DFT results

Calculations on FePS (space group Pmn21) with DFT (r2SCAN) yield an E_f of -0.47 eV/atom.
With DFT (r2SCAN), we obtain for AlB2CoCr (space group Amm2) an E_f of -0.31 eV/atom.
With r2SCAN+U+rVV10, we obtain for Rb3Fe2Cl8 (space group C2/m) an E_f of -1.66 eV/atom.
With DFT (r2SCAN), we obtain for Ti5Sn3S (space group P63/mcm) an E_f of -0.70 eV/atom.
Calculations on As4Rh (space group P2_1/c) with DFT (r2SCAN) yield an E_f of -0.29 eV/atom.
With DFT (r2SCAN), we obtain for LaHfFe10 (space group Pmmm) an E_f of 0.07 eV/atom.
Calculations on Mn2Na2S6Ti (space group C2/m) with DFT (r2SCAN) yield an E_f of -1.24 eV/atom.
Calculations on lithium metaniobate (space group R3m) with DFT (r2SCAN) yield an E_f of -2.69 eV/atom. In experiments on LiNbO3 (R3c), the formation enthalpy is -2.774 eV/atom.